compound & symmetry & system & functional & remark & result \\
\hline
Nb4AlC2As(11-20) surface & No. 187 & 4.8-Å-thick slab & AM05 & - & vacuum work function 3.57 eV \\
ScAg8(110) surface & No. 139 & 18.3-Å-thick slab & r2SCAN & - & avg. NN distance rNN 2.897 Å; geometric slab thickness excluding atomic radii 16.55 Å; minimum interatomic distance 2.854 Å \\
Co2NiCuAl4 & No. 123 & neutral Al vacancy, pure-element reservoirs, 32-atom supercell & PBEsol & - & defect formation enthalpy ΔHf 2.62 eV \\
Ti3Zn3N & Fd-3m & Mo substituting for Ti, 1 in 12 & HSE06 & - & ΔE_sub 0.83 eV \\
AgCuS6 & No. 12 & 2D sheet, 1 ML & r2SCAN+D4 & - & theoretical VBM–CBM gap 0.00 eV \\
LaCuO3 & No. 167 & Mg dopant on a La site, 25% Mg doping & PBEsol+DMFT & - & largest persistent d-electron local moment in the paramagnet 0.107 μB; maximum instantaneous local moment of a d shell 0.935 μB \\
La2ZrRh4Sb3 & P-4m2 & neutral Zr-on-Rh antisite (site 3 of 3), 30-atom cell, from the pure elements & PET-OMat-S (machine-learned potential) & - & defect formation enthalpy ΔHf 3.07 eV \\
InAl2P2Sb & No. 8 & N dopant on a P site (next to 3 Al and 1 In), 1-in-12 replacement & HSE06 & doubtful: it includes the strain energy of another functional's geometry & ΔE_sub 0.79 eV \\
V2TiMoO8(100) surface & No. 35 & 9.7-Å-thick slab & HSE06 & doubtful & ionisation energy 6.59 eV \\
Co2AgCu & R3m & (11-20) surface, 7.8 Å film & HSE06 & - & theoretical VBM–CBM gap 0.00 eV \\
RhCo4Ga5 & No. 123 & - & PBEsol & - & DOS within ~0.4 eV of EF 0.539 states/eV per atom; spin polarization P close to the Fermi level 7.47 %; largest on-site spin moment 0.217 μB \\
Ba3Al5 & No. 194 & neutral Ba vacancy (14-fold site), 32-atom host supercell & PBEsol+D3(BJ) & - & DOS within ~0.4 eV of EF 0.540 states/eV per atom \\
HfSn2S4Se2 & C2/m & sheet, 1 layer & optB86b-vdW & doubtful: it includes the strain energy of another functional's geometry & formation energy per atom -0.72 eV/atom \\
IrGeSe & P21 & (001) surface, 14.2 Å film & r2SCAN & - & theoretical VBM–CBM gap 0.00 eV \\
Nb4ZnSi & No. 124 & neutral Nb vacancy, pure-element reservoirs, 24-atom supercell & PBEsol & - & defect formation enthalpy ΔHf 3.38 eV \\
Co2PtNiCu4 & No. 156 & - & PBEsol+DMFT & - & largest persistent d-electron local moment in the paramagnet 1.260 μB; maximum instantaneous local moment of a d shell 1.762 μB; m*/m_band 3.176 \\